We ran HSE06 on neutral antisite Au on the La sublattice in tetragonal intermetallic La$_{2}$Au$_{3}$Zn$_{4}$Ga in P$\bar{4}$m2 (relative to the pure elements, supercell of 30 atoms) (remark: doubtful: it includes the strain energy of another functional's geometry) and found that its formation energy is 3.05 eV.

When neutral interstitial Se in NiAs-type magnesium selenide in P6$_{3}$/mmc (selenium-rich, 36 atoms/cell) is calculated with PBEsol, the formation energy is 2.26 eV.